ωB97M-V/SMD//B3LYP-D4 with no outer waters predicts that the aqueous conversion of [Hf(C6H8N3O2)(OH)3(H2O)] (capped octahedral, singlet, ligand bound by 1 amine N, 1 carboxyl O and 1 ring N, protonated at ring N) to [Hf(C6H8N3O2)(OH)3] (octahedral, singlet, ligand bound by 1 amine N, 1 carboxyl O and 1 ring N, protonated at ring N) (balanced by liquid water; ligand, in any protonation state: L-histidinate) (remark: not checked against measurements) has a Gibbs energy change under standard-state conditions at 25 °C of -18.7 kJ/mol.

PBE0-D3(BJ)/SMD//B3LYP-D4 with no outer waters predicts that the aqueous conversion of [Co(SO4)(OH)(H2O)4] (octahedral, singlet, ligand bound by 1 sulfuryl O) to [Co(SO4)(OH)(H2O)3] (octahedral, quintet, ligand bound by 2 sulfuryl O) (balanced by liquid water; ligand, in any protonation state: sulfate) (remark: not checked against measurements) has a Gibbs energy change under standard-state conditions at 25 °C of -19.4 kJ/mol.

PBE0-D3(BJ)/SMD//B3LYP-D4 with no outer waters predicts that the aqueous conversion of [Ba(C2H6O7P2)(H2O)7] (tricapped trigonal prismatic, singlet, ligand bound by 2 phosphoryl O, protonated at alcohol O and phosphoryl O ×2) to [Ba(C2H6O7P2)(H2O)5] (dodecahedral, singlet, ligand bound by 1 alcohol OH and 2 phosphoryl O, protonated at coordinated alcohol O and phosphoryl O ×2) (balanced by liquid water; ligand, in any protonation state: 1-hydroxyethane-1,1-diphosphonate) (remark: not checked against measurements) has a Gibbs energy change under standard-state conditions at 25 °C of -14.0 kJ/mol.

r²SCAN-D4/SMD//B3LYP-D4 with no outer waters gives the aqueous conversion of [Sn(C3H3O4)(H2O)3]⁺ (distorted seesaw, singlet, ligand bound by 1 carboxyl O, protonated at carboxyl O) to [Sn(C3H3O4)(H2O)2]⁺ (seesaw, singlet, ligand bound by 2 carboxyl O, protonated at carboxyl O) (balanced by liquid water; ligand, in any protonation state: malonate) (remark: not checked against measurements) a Gibbs energy change under standard-state conditions at 25 °C of 10.0 kJ/mol.

ωB97M-V/SMD//B3LYP-D4 with 12 explicit outer waters and a learned potential's vibrations gives the aqueous conversion of [Ce(C2H5O7P2)(H2O)6] (dodecahedral, doublet, ligand bound by 2 phosphoryl O, protonated at alcohol O and phosphoryl O) to [Ce(C2H5O7P2)(H2O)6] (square antiprismatic, doublet, ligand bound by 2 phosphoryl O, protonated at alcohol O and phosphoryl O) (ligand, in any protonation state: 1-hydroxyethane-1,1-diphosphonate) (remark: not checked against measurements; unsure by about 10 kJ/mol) a Gibbs energy change under standard-state conditions at 25 °C of 11.0 kJ/mol.

LC-ωPBE-D3(BJ)/SMD//B3LYP-D4 with no outer waters predicts that the aqueous conversion of [Mn(C6H5O2)(H2O)4]⁺ (octahedral, sextet, ligand bound by 1 phenolic O and 1 phenolic OH, protonated at coordinated phenolic O) to [Mn(C6H5O2)(H2O)3]⁺ (trigonal bipyramidal, sextet, ligand bound by 1 phenolic O and 1 phenolic OH, protonated at coordinated phenolic O) (balanced by liquid water; ligand, in any protonation state: catecholate) (remark: not checked against measurements) has a Gibbs energy change under standard-state conditions at 25 °C of 10.9 kJ/mol.

PBE0-D3(BJ)/SMD//B3LYP-D4 with no outer waters gives the aqueous conversion of [Mo(C2H4NO2)(H2O)4]²⁺ (octahedral, quartet, ligand bound by 1 amine N and 1 carboxyl O) to [Mo(C2H5NO2)(OH)(H2O)4]²⁺ (octahedral, quartet, ligand bound by 1 carboxyl O, protonated at amine N) (balanced by liquid water; ligand, in any protonation state: glycinate) (remark: not checked against measurements) a Gibbs energy change under standard-state conditions at 25 °C of 15.2 kJ/mol.

ωB97M-V/SMD//B3LYP-D4 with no outer waters gives the aqueous conversion of [Ce(C3H2O4)2(H2O)4] (square antiprismatic, singlet, ligand bound by 4 carboxyl O) to [Ce(C3H2O4)2(H2O)5] (tricapped trigonal prismatic, singlet, ligand bound by 4 carboxyl O) (balanced by liquid water; ligand, in any protonation state: malonate) (remark: not checked against measurements) a Gibbs energy change under standard-state conditions at 25 °C of 14.8 kJ/mol.

PBE0-D3(BJ)/SMD//B3LYP-D4 with no outer waters predicts that the aqueous conversion of [Ca(C2H4NO2)(OH)(H2O)5] (capped trigonal prismatic, singlet, ligand bound by 1 carboxyl O) to [Ca(C2H4NO2)(OH)(H2O)4] (octahedral, singlet, ligand bound by 1 carboxyl O) (balanced by liquid water; ligand, in any protonation state: glycinate) (remark: not checked against measurements) has a Gibbs energy change under standard-state conditions at 25 °C of 9.2 kJ/mol.

ωB97M-V/SMD//B3LYP-D4 with no outer waters gives the aqueous conversion of [Cu(C4H4O5)(H2O)3]⁻ (roughly seesaw, singlet, ligand bound by 1 carboxyl O, protonated at alcohol O) to [Cu(C4H4O5)(H2O)]⁻ (T-shaped, singlet, ligand bound by 1 alcohol OH and 1 carboxyl O, protonated at coordinated alcohol O) (balanced by liquid water; ligand, in any protonation state: L-malate) (remark: not checked against measurements) a Gibbs energy change under standard-state conditions at 25 °C of -10.1 kJ/mol.

ωB97M-V/SMD//B3LYP-D4 with 12 explicit outer waters and a learned potential's vibrations gives the aqueous conversion of [Au(C2H3O2)(OH)(H2O)2]⁺ (square planar, singlet, ligand bound by 1 carboxyl O) to [Au(C2H4O2)(OH)2(H2O)]⁺ (square planar, singlet, ligand bound by 1 carboxyl O, protonated at carboxyl O) (balanced by liquid water; ligand, in any protonation state: acetate) (remark: not checked against measurements; unsure by about 10 kJ/mol) a Gibbs energy change under standard-state conditions at 25 °C of 25.0 kJ/mol.

PBE0-D3(BJ)/SMD//B3LYP-D4 with no outer waters predicts that the aqueous conversion of [Zr(C6H5O7)(OH)2(H2O)2]⁻ (capped octahedral, singlet, ligand bound by 1 alcohol O and 2 carboxyl O, protonated at carboxyl O) to [Zr(C6H5O7)(OH)2(H2O)]⁻ (octahedral, singlet, ligand bound by 1 alcohol O and 2 carboxyl O, protonated at carboxyl O) (balanced by liquid water; ligand, in any protonation state: citrate) (remark: not checked against measurements) has a Gibbs energy change under standard-state conditions at 25 °C of -11.8 kJ/mol.

r²SCAN-D4/SMD//B3LYP-D4 with no outer waters gives the aqueous conversion of [Co(C2H4NO2)(OH)(H2O)3]⁺ (octahedral, singlet, ligand bound by 1 amine N and 1 carboxyl O) to [Co(C2H4NO2)(OH)(H2O)3]⁺ (octahedral, quintet, ligand bound by 1 amine N and 1 carboxyl O) (ligand, in any protonation state: glycinate) (remark: not checked against measurements) a Gibbs energy change under standard-state conditions at 25 °C of 31.8 kJ/mol.

LC-ωPBE-D3(BJ)/SMD//B3LYP-D4 with no outer waters predicts that the aqueous conversion of [Ce(C2H5O7P2)(OH)(H2O)4] (dodecahedral, singlet, ligand bound by 3 phosphoryl O, protonated at alcohol O and phosphoryl O) to [Ce(C2H5O7P2)(OH)(H2O)3] (pentagonal bipyramidal, singlet, ligand bound by 3 phosphoryl O, protonated at alcohol O and phosphoryl O) (balanced by liquid water; ligand, in any protonation state: 1-hydroxyethane-1,1-diphosphonate) (remark: not checked against measurements) has a Gibbs energy change under standard-state conditions at 25 °C of -9.9 kJ/mol.

PBE0-D3(BJ)/SMD//B3LYP-D4 with no outer waters gives the aqueous conversion of [ReO3(C2H4O2)(OH)] (distorted trigonal bipyramidal, singlet, ligand bound by 1 carboxyl O, protonated at carboxyl O) to [ReO3(C2H3O2)(H2O)] (octahedral, singlet, ligand bound by 2 carboxyl O) (balanced by liquid water; ligand, in any protonation state: acetate) (remark: not checked against measurements) a Gibbs energy change under standard-state conditions at 25 °C of 5.9 kJ/mol.

ωB97M-V/SMD//B3LYP-D4 with no outer waters predicts that the aqueous conversion of [Rh(C3H2O4)(H2O)4]⁺ (octahedral, singlet, ligand bound by 2 carboxyl O) to [Rh(C3H3O4)(OH)(H2O)4]⁺ (octahedral, singlet, ligand bound by 1 carboxyl O, protonated at carboxyl O) (balanced by liquid water; ligand, in any protonation state: malonate) (remark: not checked against measurements) has a Gibbs energy change under standard-state conditions at 25 °C of 23.2 kJ/mol.

LC-ωPBE-D3(BJ)/SMD//B3LYP-D4 with no outer waters predicts that the aqueous conversion of [Hf(C6H4O2)2(OH)2]²⁻ (distorted octahedral, singlet, ligand bound by 4 phenolic O) to [Hf(C6H4O2)(C6H5O2)(OH)3]²⁻ (octahedral, singlet, ligand bound by 3 phenolic O, protonated at phenolic O) (balanced by liquid water; ligand, in any protonation state: catecholate) (remark: not checked against measurements) has a Gibbs energy change under standard-state conditions at 25 °C of 19.2 kJ/mol.

r²SCAN-D4/SMD//B3LYP-D4 with no outer waters predicts that the aqueous conversion of [Y(C2H4NO2)(OH)(H2O)5]⁺ (dodecahedral, singlet, ligand bound by 1 amine N and 1 carboxyl O) to [Y(C2H4NO2)(OH)(H2O)6]⁺ (square antiprismatic, singlet, ligand bound by 1 carboxyl O) (balanced by liquid water; ligand, in any protonation state: glycinate) (remark: not checked against measurements) has a Gibbs energy change under standard-state conditions at 25 °C of 10.1 kJ/mol.

ωB97M-V/SMD//B3LYP-D4 with no outer waters predicts that the aqueous conversion of [Hf(C5H7NO4)(OH)2(H2O)2] (distorted pentagonal bipyramidal, singlet, ligand bound by 1 amine N and 2 carboxyl O) to [Hf(C5H7NO4)(OH)2(H2O)] (octahedral, singlet, ligand bound by 1 amine N and 2 carboxyl O) (balanced by liquid water; ligand, in any protonation state: L-glutamate) (remark: not checked against measurements) has a Gibbs energy change under standard-state conditions at 25 °C of -2.0 kJ/mol.

PBE0-D3(BJ)/SMD//B3LYP-D4 with no outer waters predicts that the aqueous conversion of [Cd(C2O4)(OH)(H2O)2]⁻ (distorted trigonal bipyramidal, singlet, ligand bound by 2 carboxyl O) to [Cd(C2O4)(OH)(H2O)3]⁻ (trigonal bipyramidal, singlet, ligand bound by 1 carboxyl O) (balanced by liquid water; ligand, in any protonation state: oxalate) (remark: not checked against measurements) has a Gibbs energy change under standard-state conditions at 25 °C of 26.0 kJ/mol.

r²SCAN-D4/SMD//B3LYP-D4 with no outer waters gives the aqueous conversion of [Cd(C3H2O4)(OH)(H2O)3]⁻ (distorted trigonal bipyramidal, singlet, ligand bound by 1 carboxyl O) to [Cd(C3H2O4)(OH)(H2O)2]⁻ (tetrahedral, singlet, ligand bound by 1 carboxyl O) (balanced by liquid water; ligand, in any protonation state: malonate) (remark: not checked against measurements) a Gibbs energy change under standard-state conditions at 25 °C of 2.5 kJ/mol.

LC-ωPBE-D3(BJ)/SMD//B3LYP-D4 with no outer waters predicts that the aqueous conversion of [Co(C3H4N2)3(H2O)3]²⁺ (octahedral, quartet, ligand bound by 3 ring N, protonated at ring N ×3) to [Co(C3H4N2)3(H2O)2]²⁺ (trigonal bipyramidal, quartet, ligand bound by 3 ring N, protonated at ring N ×3) (balanced by liquid water; ligand, in any protonation state: imidazole) (remark: not checked against measurements) has a Gibbs energy change under standard-state conditions at 25 °C of -4.5 kJ/mol.

PBE0-D3(BJ)/SMD//B3LYP-D4 with no outer waters predicts that the aqueous conversion of [Ba(C2O4)(OH)(H2O)6]⁻ (distorted dodecahedral, singlet, ligand bound by 1 carboxyl O) to [Ba(C2O4)(OH)(H2O)5]⁻ (capped trigonal prismatic, singlet, ligand bound by 1 carboxyl O) (balanced by liquid water; ligand, in any protonation state: oxalate) (remark: not checked against measurements) has a Gibbs energy change under standard-state conditions at 25 °C of -7.3 kJ/mol.

LC-ωPBE-D3(BJ)/SMD//B3LYP-D4 with no outer waters gives the aqueous conversion of [Ba(C6H5O2)(H2O)8]⁺ (capped square antiprismatic, singlet, ligand bound by 1 phenolic O, protonated at phenolic O) to [Ba(C6H5O2)(H2O)7]⁺ (dodecahedral, singlet, ligand bound by 1 phenolic O, protonated at phenolic O) (balanced by liquid water; ligand, in any protonation state: catecholate) (remark: not checked against measurements) a Gibbs energy change under standard-state conditions at 25 °C of -16.2 kJ/mol.